When NiSi2 (space group Fm-3m) (-4.5% axial strain along [001] at fixed cross-section) is calculated with PBEsol, the lowest Γ-point phonon frequency excluding acoustic modes (imaginary reported as negative) is 334.1 1/cm. When HfN4Ti3 (space group C2/m) (+1.2% (100) biaxial strain) is calculated with PBEsol, the d_max from Hf to its first coordination shell is 2.274 angstrom and the out-of-plane strain normal to (100) is -0.856 %. When Co2GeSi (space group Pmn21) is calculated with PBEsol, the DOS near E_F (about ±0.2 eV) is 0.609 states/eV per atom, the spin polarization P close to the Fermi level is -22.46 % and the largest single-site spin moment (m_max) is 0.289 Bohr magnetons. We ran PBEsol on cuprite Cu2O (remark: doubtful) and found that its incompressibility is 130 GPa. Experimentally, it has a bulk modulus of 105 GPa. We ran PET-OMat-S (machine-learned potential) on N8Sn3Zr3 (space group R3) (remark: without LO-TO splitting) and found that its highest-frequency Γ mode without LO–TO splitting is 741 1/cm. We ran PBE on AlInPSb (space group Pmm2) and found that its atomic volume is 27.8 Å3/atom. We ran PBEsol on NbO4Y (space group Cmmm) (at a pressure of 4.5 GPa) and found that its d_max from O to its first coordination shell is 2.035 angstrom and its volume change is -2.379 %. When HfN4Sc3 (space group Pm-3m) is calculated with PBE, the lowest Γ-point phonon frequency excluding acoustic modes (imaginary reported as negative) is 191.8 1/cm.